| Formula | System | Method | Remark | Cl 2p3/2 core ionization energy (relative to the vacuum level of the surface with no adsorbate, calibrated using one experimental peak) [eV] |
|---|---|---|---|---|
| monoclinic HfO2(001) hydroxylated to 7.6 bridged OH groups/nm² | Cl atom (in ClHf; bonded to Hf) of the adsorbed product of the step O-H* + (O)2HfCl2* → (O)3HfCl* + HCl (earlier: HfCl4 binds at O-H and loses Cl as HCl, then the grafted group loses Cl as HCl to another O-H), surface coverage 0.95 nm⁻² | r2SCAN ΔSCF on r2SCAN+rVV10 geometries | its lab check passed, but had no case like this; the product may have lower forms | 203.57 |